Computed values

Calculations on Mn5FeGeGa in No. 38 with PBEsol yield an electronic DOS in a window of about ±0.4 eV centered on the Fermi energy of 1.203 states/eV per atom, an electron spin polarization in an energy window around EF of 36.27 %, a largest on-site spin moment of 1.583 Bohr magnetons and a mixing energy relative to Mn6GeGa and Fe6GeGa in the Amm2 structure of -5.232 meV per atom.
With r2SCAN, we obtain for a L21 DyAu2In(110) slab (4.9 Å film) (remark: doubtful) an electronic DOS in a window of about ±0.2 eV centered on the Fermi energy of 0.903 states/eV per atom.